Computed values

RPBE predicts that an isolated Pb adatom on Pd(100) (remark: the same calculation in r2SCAN+rVV10 missed its lab check on barriers; the slab's magnetism may be an artefact) has a lowest hopping diffusion barrier of 0.577 eV and an energy barrier for the exchange mechanism with a surface atom of 0.913 eV.
LC-ωPBE-D3(BJ)/SMD//B3LYP-D4 predicts that aqueous cleavage of the Si-O bond in Si(OH)3-OH by H2O with help from H2SO4 (microsolvated by 3 additional H2O, c(preassociated etchant) = 1 mol/L, associative path) (remark: this method missed its lab check) has a Gibbs free energy of association of the separated reactants into the reactant complex at 25 °C of 18.9 kJ mol⁻¹, a ΔG of the first intermediate (adduct) vs. separated reactants at 25 °C of 54.5 kJ mol⁻¹, a Gibbs free energy change from the separated reactants to the second intermediate, an adduct, at 25 °C of 59.6 kJ mol⁻¹, a G_rel of the 3rd TS (Si-O bond-breaking step, T = 25 °C, zero at isolated reactants) of 66.4 kJ mol⁻¹ and a relative free energy of the product complex (PC) at 25 °C, with the sum of the isolated reactants set to zero of 16.4 kJ mol⁻¹.
PBEsol ΔSCF on r2SCAN+rVV10 geometries gives a C atom (in a molecule with no bond to the surface; bonded to 3 H and C; one of 3 alike) of intact adsorbed (2,4-dimethylpentadienyl)(ethylcyclopentadienyl)ruthenium on amorphous Al2O3 with 7.2 OH per nm² (coverage 0.90 per nm²) (remark: its lab check passed, but had no case like this; one small patch, and a learned potential made the glass; the surface is metastable, as it has a lower form) a C 1s BE (vs. E_vac of the adsorbate-free surface, one-point calibration to experiment) of 289.73 eV.
PBEsol ΔSCF on r2SCAN+rVV10 geometries gives a Cl atom (in Cl2Si; bonded to Si; one of 2 alike) of reacted SiCl2 (turned into Cl3Si (with Cl from the slab, on Si)) on Si(100)-(2×1), with one Cl on each dimer atom (coverage 0.85 per nm²) (remark: its lab check passed, but had no case like this; other products may be lower) a Cl 2p3/2 BE (vs. E_vac of the adsorbate-free surface, one-point calibration to experiment) of 204.98 eV.
r2SCAN ΔSCF gives an O atom (of a hydroxyl; neighbours Zn at 1.97 Å (which has 4 O), Zn at 2.10 Å (3 O), Zn at 2.12 Å (4 O); H at 0.973 Å; 0.97 Å from the defect) at interstitial H (charge -1; as a hydroxyl; nearest metals Zn at 2.6 Å, Zn at 2.7 Å, Zn at 2.9 Å, Ga at 3.0 Å and In at 3.2 Å) in amorphous indium gallium zinc oxide with an atomic ratio of In:Ga:Zn = 1:3:6 (remark: a learned potential made the glass; it may ionize in a larger cell; metals trap two of the electrons, and in HSE06 such forms are almost never as stable as charge +1; without the cell's charged background, about 0.2 eV higher per unit of positive charge) an O 1s core-level binding energy shift relative to the O average in the defect-free film of 0.64 eV.
r2SCAN+rVV10//rev-vdW-DF2 gives the reaction HfCpCl3* → HfCl3* + (Cp)* on Hf/N-terminated HfN(100) (remark: this method puts whole depositions too far uphill) a reaction energy for separately adsorbed reactants and products of 0.33 eV.
r2SCAN on HSE06 geometries predicts that the (P_N + Fe_Ga) complex in hexagonal GaN (charge +1, spin 2, about C3v symmetry, nucleus: Fe with 3 N at 1.91 Å and 1 P at 2.22 Å, part of the defect and with the most spin) (remark: transition-metal guests' couplings missed their lab check; may be spin-contaminated; the orbital term is left out, and may be large) has an isotropic component of the ⁵⁷Fe A tensor of -6.45 MHz and an anisotropic ⁵⁷Fe hyperfine coupling constant b (A∥ = a + 2b) of -3.24 MHz.
r2SCAN+rVV10//rev-vdW-DF2 gives the reaction Mo((CH3)3CN)2(N(CH3)2)2* → Mo((CH3)3CN)2(N(CH3)2)* + N(CH3)2* on Si-terminated tetragonal MoSi2(112) precovered with 19.4 Mo per nm² (periodic surface cell of 1.65 square nanometres) (remark: the same calculation in rev-vdW-DF2 missed its lab check on clean surfaces' barriers; an adsorbed state may be short-lived; no saddle, as the path falls straight to the products) a barrier along the proposed path, relative to the adsorbed reactant of 0.00 eV.
HSE06 predicts that the O_C defect near the polar-face SiO2/4H-SiC interface (0.5 Å from the SiO2/4H-SiC(0001) interface (Si face, interface 1), on the SiC side, site bonded to 4 Si) (remark: one site in one model; its depth differs with its charge) has a total spin magnetization in charge state +1 of 1 μ_B, a d_min of the O atom (bond to Si, q = +1) of 1.818 angstrom, an IAO charge of the O atom, charge state +1 of -0.79 e and a largest local magnetic moment by Hirshfeld analysis, on Si, charge state +1 of 0.51 μ_B.
B3LYP-D4/C-PCM predicts that the third intermediate in the aqueous cleavage of the Si-N bond of Si(OPO(OH)2)(OH)2-NHSiH3 (a cluster model of nitride in phosphoric acid) by HF with H3PO4 (3 further explicit waters, etchant at 1 mol/L, its parts already together, associative path; at this point: adduct) has a distance between the central Si and the leaving N of 1.970 angstrom, an interatomic distance between Si and F in the new bond of 1.713 angstrom and a ∠(new bond, bond to LG) of 179 °.
HSE06 on r2SCAN geometries predicts that a Ga atom (with a share of the trapped electrons; neighbours O at 1.91, 1.96 and 2.05 Å; nearest metal Zn at 2.49 Å; 1.65 Å from the defect) at an O vacancy holding one H (charge -1; as H on metal; the missing O was bonded to 1 Ga and 2 Zn; nearest metals Zn at 1.6 Å, Ga at 1.6 Å, Zn at 2.6 Å, Zn at 2.7 Å and Zn at 3.4 Å) in amorphous indium gallium zinc oxide with an atomic ratio of In:Ga:Zn = 2:1:1 (remark: such values missed their lab check; a learned potential made the glass; it may ionize in a larger cell; metals trap two of the electrons, and in HSE06 such forms are almost never as stable as charge +1) has a ⁷¹Ga quadrupolar coupling constant C_Q of -28.3 MHz and an asymmetry parameter η of the electric field gradient tensor of 0.84.
HSE06 predicts that an O vacancy with 2 N in place of 2 O beside it near the interface of amorphous Al2O3 on β-Ga2O3(-201) (1.1 Å into β-Ga2O3 from interface 1) (remark: one site in one model; the defect moves or rebonds away from this site) has a total spin magnetization in charge state +1 of 1 μ_B and a largest local magnetic moment by Hirshfeld analysis, on N, charge state +1 of 0.77 μ_B.
r2SCAN+rVV10//rev-vdW-DF2 predicts that the reaction SiI2* → SiI* + I* on Si-terminated NbSi2(10-12) precovered with 15.6 Si per nm² (1.53 nm² cell) (remark: not checked against measurements; the surface itself rearranges; the layer rearranges into a lower form than its reference; an adsorbed state may be short-lived; the layer has a lower arrangement that the search missed; the layer is metastable) has a reaction energy for separately adsorbed reactants and products of -0.59 eV.
PBEsol gives ferroelectric orthorhombic ZrO2 (space group Pca21) with 3.12% of the anion sites occupied by N and 3.12% by Cl (Zr32O60N2Cl2 supercell, cell shape and volume relaxed to zero stress) an εr^S (static, mean) of 27.1, a static relative permittivity εr along the long axis a at constant strain of 23.5, a constant-strain static dielectric constant, b-axis component of 28.8 and an εc at fixed strain (static, polar axis) of 28.8.
ωB97M-V//ωB97X-D3(BJ) predicts that the gas-phase dissociative electron attachment e⁻ + Zr(SiMe3)(OMe)3 → Zr(SiMe3)(OMe)2 + OCH3⁻ (remark: not checked against measurements) has a thermochemical reaction threshold ΔE(0 K) of 3.70 eV.
HSE06 ΔSCF predicts that an O atom (bonded to 1 Zn at 1.90 Å, 1 Mg at 1.96 Å and 1 In at 2.07 Å; bonded to the added Mg; 2.1 Å into the amorphous InGaZnO4 from the interface) at Mg on Ga's site with added H (charge 0; 3.3 Å into the amorphous InGaZnO4 from the interface) in a stack of amorphous SiO2 on amorphous InGaZnO4 (model 2) (remark: atoms' shifts narrowly missed their lab check; one small model of the interface) has an oxygen 1s binding energy minus its average over the interior of the amorphous InGaZnO4 lacking the defect of -0.57 eV.
HISS gives interstitial O in amorphous Ga-Zn-O with an Ga/Zn atomic ratio of 1/2 (at a site where it rests at charge 0 as a peroxide ion, with O bonded to Zn at 1.97 Å, Zn at 2.04 Å, Zn at 2.20 Å, and O bonded to Zn at 2.01 Å, Ga at 2.20 Å, Zn at 2.50 Å, Fermi level at the conduction band minimum, against ½O2) (remark: a learned potential made the glass; not checked against measurements, and a related check on crystals missed; one site in one model) an energy of formation for charge state -2 of -2.67 eV.
a mean-field microkinetic model on r2SCAN+rVV10//rev-vdW-DF2 (worse than guessing on published processes) gives thermal atomic layer deposition of Mo on Mo(111) from MoO2Cl2 and SiH4, with MoO2Cl2 dosed first (doses: 10 Pa for 2 s then 100 Pa for 10 s, with 5 s purges) (remark: this model missed its lab check; some by-products' volatility is assumed; a real surface may go on oxidising; no growth of Mo, with solid SiO2 favoured; that may be false, as this functional puts deposition too far uphill; not yet steady) a net GPC (Mo, 400 °C) of -0.0053 atoms/nm².
PBEsol predicts that the band of the antisymmetric Hf-O stretch of O bonded to C and two Hf (mixed with the symmetric Hf-O stretch of OH bonded to two Hf; one mode per cell) at the reacting site after the step O-H* + Hf(OMe)4 → O-Hf(OMe)3* + MeOH on hydroxylated (-111) surface of monoclinic HfO2 with 2.3 terminal OH/nm² and 2.3 bridging OH/nm² (slab model with a cell area of 1.3 nm²) (remark: such values missed their lab check in r2SCAN+rVV10; the product may have lower forms; less sure, as it couples to atoms that were held) has a ν̃_harm of 473 cm-1.
LAK on r2SCAN geometries gives a Zn atom (bonded to 4 O at 1.85 to 2.00 Å) in amorphous In-Zn-O with In:Zn = 5:1 (defect-free quenched configuration #4) (remark: such values missed their lab check; a learned potential made the glass) a ⁶⁷Zn quadrupolar coupling constant C_Q of 24.7 MHz.
r2SCAN on r2SCAN+rVV10 geometries predicts that the reaction Si-C + HBr → Si-Br + H-C of one molecule with one Si-C bond in Si32C16O48H32 model of organosilicate glass (SiCOH) in which one bridge in four is CH2 (attack on Si bonded to 2 O and 2 C, cleaving one 1.87 Å bond to C that carries 2 H and 2 Si, at 103°, 114° and 116° to that bond, site chosen for low product energy) (remark: the same calculation in r2SCAN+rVV10 missed its lab check on reaction energies; the glass is a bond-switching model) has a ΔE_rxn (vs. free molecule + empty glass, negative = favourable) of -0.87 eV.
binary-encounter-Bethe (BEB) theory on G0W0 levels//ωB97X-D3(BJ) gives gaseous Se(OEt) (name: ethoxoselenium) (remark: not checked against measurements) a total electron-impact ionization cross section at 70 eV of 11.7 Å², a total electron-impact ionization cross section at 100 eV of 11.3 Å², a total electron-impact ionization cross section at 200 eV of 8.92 Å², a total electron-impact ionization cross section at 500 eV of 5.20 Å² and a total electron-impact ionization cross section at 1000 eV of 3.14 Å².
LAK on r2SCAN geometries gives an O atom (bonded to 1 Ga and 2 Zn; 2.84 Å from the defect) at an O vacancy holding one H (charge -1; as H on metal; the missing O was bonded to 1 In, 1 Ga and 2 Zn; nearest metals Ga at 1.9 Å, Zn at 2.1 Å, In at 2.4 Å, Zn at 2.6 Å and In at 3.3 Å) in amorphous indium gallium zinc oxide with an atomic ratio of In:Ga:Zn = 1:1:4 (remark: such values missed their lab check; a learned potential made the glass; it may ionize in a larger cell; metals trap two of the electrons, and in HSE06 such forms are almost never as stable as charge +1) a ¹⁷O C_Q of 5.39 MHz.
HSE06 ΔSCF on r2SCAN geometries gives an O atom (neighbours Zn at 1.95 Å (which has 5 O), In at 2.08 Å (5 O), In at 2.10 Å (5 O); 2.4 Å from the defect) at interstitial H (charge -1; as H on metal; nearest metals In at 1.9 Å, In at 2.5 Å, In at 2.5 Å, Zn at 2.5 Å and Ga at 2.7 Å) in amorphous indium gallium zinc oxide with an atomic ratio of In:Ga:Zn = 2:1:3 (remark: not checked against measurements; a learned potential made the glass; usually not the lowest form at this charge; without the cell's charged background, about 0.2 eV higher per unit of positive charge) an O 1s core-level binding energy shift relative to the O average in the defect-free film of -0.71 eV.